First-principles data

transition-state theory on r2SCAN+rVV10 (no better than guessing on published processes) run on bare Cu(111) versus amorphous HfO2 with 6.7 OH per nm², initial uptake of (cyclopentadienyl)trimethoxohafnium after the inhibitor bis(dimethylamino)dimethylsilane (100 Pa; a full layer wherever it stays), precursor at 10 Pa (remark: this method missed its lab check on sticking probabilities; first steps on ideal surfaces, not a film's selectivity; one patch of a glass that a learned potential made; the limits are for a further step that takes 1 s or no time; this approach missed its lab check on selectivity; uptake on HfO2 is rough) finished: lower bound on the base-10 logarithm of the uptake rate on Cu(111) relative to HfO2 at 150 °C = 9.4, lower bound on the base-10 logarithm of the uptake rate on Cu(111) relative to HfO2 at 250 °C = 6.0, lower bound on the base-10 logarithm of the uptake rate on Cu(111) relative to HfO2 at 350 °C = 4.6, upper limit of log10(R_Cu(111)/R_HfO2) for uptake at 150 °C = 11.0, upper limit of log10(R_Cu(111)/R_HfO2) for uptake at 250 °C = 9.8, upper limit of log10(R_Cu(111)/R_HfO2) for uptake at 350 °C = 8.8